In the lab, SiO2 (amorphous) shows an electron mass of 0.5 m_e (film, tunnelling effective mass, thermally grown thin oxide, Fowler-Nordheim tunnelling). Within GLLB-SC, beta-cristobalite SiO2 (I-42d) is found to have a mean electron mass of 0.60 electron masses. Within r2SCAN, Co8Pd3 (C2/m) is found to have a net moment of 1.45 μB per atom. NbFeIrNi (Pmmm) ((001) biaxial strain, ε_∥ = -4.5%, ε_⊥ = 0) was studied in PBEsol, where its orbital moment of the most magnetic element equals 0.034 μB, its energy relative to the unstrained cell equals 102.1 meV/atom and its mean in-plane stress, positive in tension equals -29.25 GPa. montroydite (HgO) was studied in r2SCAN+D3(BJ), where its median energy of the optical transitions equals 5.706 eV. LiAgPb2Te2F2 (P-4m2) was studied in LDA, where its volume equals 20.7 Å³ per atom. Within GLLB-SC, WCl6 (R-3) is found to have a theoretical smallest direct gap of 3.156 eV. Within r2SCAN, In2Al5As6Sb (R3m) (uniaxial strain ∥ [1-100]: -0.75%) is found to have an energy relative to the unstrained cell of 0.449 meV/atom and a uniaxial stress, positive in tension of -0.746 GPa. Within MS1, LiFeF6 (R-3) is found to have an energy of formation of -2.00 eV per atom. Al2OTe2 (Imm2) was studied in PBEsol, where its energy of formation equals -1.08 eV per atom. Within r2SCAN, CoPt2Cu3 (Pmmm) is found to have a bulk modulus of 196 GPa. Within PBEsol, Ba3Ag2P4 (C2/m) (remark: doubtful) is found to have a density of states within about 0.2 eV of the Fermi level of 0.326 states/eV per atom. Hf2ZrSnS8 (P1) (P1 order) was studied in SevenNet-l3i5+D3(BJ) (machine-learned potential), where its volume equals 21.9 Å³ per atom. Cu4As6N12O (I-43m) was studied in MACE-MPA-0 (machine-learned potential), where its longitudinal speed of sound in a polycrystal equals 5.154 km/s, its transverse speed of sound in a polycrystal equals 2.359 km/s and its elastic Debye temperature equals 339.6 K. C6H8Cl2N2Pd (P2/c) (+1% biaxial strain parallel to (010)) was studied in rVV10, where its hole mass (harmonic mean over directions) equals 1.177 m_e, its energy relative to the unstrained cell equals 0.279 meV/atom and its mean in-plane stress, positive in tension equals 0.368 GPa. Within LDA, Pb3ZnSTe3 (R3m) (remark: doubtful: it includes the strain energy of another functional's geometry) is found to have an energy of formation of -0.18 eV per atom. Within PBEsol, Ag4Sn2BiSb (F222) (remark: doubtful: the cell's symmetry or starting geometry may have kept it from a lower structure) is found to have an energy of formation of 0.16 eV per atom. Cd3STe2 (Imm2) was studied in WC, where its bulk modulus equals 49 GPa. Cu2CdGeTe4 (I-42m) was studied in HSE06, where its volume equals 28.9 Å³ per atom. In7As4Sb3 (R3) was studied in PBEsol, where its energy of formation equals -0.13 eV per atom. CoIrGe2 (P21) (+1.6% uniaxial strain along [001]) was studied in PBEsol, where its density of states within about 0.2 eV of the Fermi level equals 0.368 states/eV per atom. Within LDA, HfFe4Zn2Ge (P4/mmm) (remark: doubtful: it includes the strain energy of another functional's geometry) is found to have an energy of formation of -0.07 eV per atom. Within PET-OMat-S (machine-learned potential), Mn5Fe (Cm) is found to have a volume of 10.6 Å³ per atom. Within rVV10, C2H6Hg2O6S2 (C2/c) (at 1.5 GPa) is found to have a volume of 11.9 Å³ per atom. Y2InGa2Sb5 (I4mm) was studied in HSE06, where its theoretical band gap equals 0.00 eV.